4H-carborundum, substitutional Nb impurity at the C site (Nb_{C}), Wyckoff 2a site, 4-fold coordinated by Si, mean neighbour distance 1.89 Å / DFT (r2SCAN) (remark: this charge state isn't settled) / distance from the Nb atom to its nearest neighbour, C (charge +3) 2.23 Å / displacement of the Nb atom from the lattice site (charge +3) 1.03 Å